Computed values

Formula, System, Theory, Remark, Fraction of the a-axis ionic permittivity due to the soft mode, Soft-mode dielectric strength normalised to the sum over all polar phonons (E ∥ b)
BaSnO3 with the perovskite structure, "epitaxial (110) film, 0% in-plane biaxial strain, C2/m symmetry, axes a_pc ≤ b_pc", DFT-LDA, the same calculation in r2SCAN+rVV10 missed its lab check; its symmetry isn't settled; r2SCAN+rVV10 missed a lab check of how strain shifts anatase's soft mode, 0.37, 0.36
layered Ruddlesden-Popper perovskite Sr4Ti3O10, "(001) thin film, biaxial strain ε = 0%, Cmce symmetry, ideal Ruddlesden–Popper axes, a ≤ b", DFT-LDA, the same calculation in r2SCAN+rVV10 missed its lab check; r2SCAN+rVV10 missed a lab check of how strain shifts anatase's soft mode, 0.38, 0.38